DFT results

* monoclinic ordered W0.75Mo0.25 [No. 12], lead incorporated on the molybdenum sublattice (Pb_Mo), substitution level 1/8: r2SCAN+SOC D(E) averaged from about 0.4 eV below to about 0.4 eV above EF 0.419 states/eV per atom
* monoclinic B1 Rb1 S3 [No. 14], (001) face, thickness t = 8.4 Å: r2SCAN+D3(BJ) surface energy γ 0.40 J m⁻²
* Hf2Pt2S3Se5, sheet: DFT (LDA) (remark: doubtful) E_vac − E_CBM 5.22 eV
* tetragonal Sc-Hf-In compound Sc2HfIn3 [No. 123], (101) face, thickness t = 9.2 Å: DFT (PBEsol) surface energy γ 1.44 J m⁻²
* G-phase MnAl12, gold incorporated on the aluminum sublattice (Au_Al), 8.33% Au doping: DFT (LDA) D(E) averaged from about 0.4 eV below to about 0.4 eV above EF 0.438 states/eV per atom
* tetragonal W-Ni compound WNi8 [No. 139], (001) face, thickness t = 5.3 Å: DFT (r2SCAN) D(E) averaged from about 0.2 eV below to about 0.2 eV above EF 1.398 states/eV per atom
* trigonal Ge1 I2 La2 [No. 164], ultrathin sheet, 2 ML: r2SCAN+rVV10 conduction-band effective mass 0.30 m_e
* monoclinic LaCoN3 (lanthanum cobalt nitride) [No. 12], (010) face, thickness t = 8.0 Å: DFT (PBEsol) ionisation energy 2.72 eV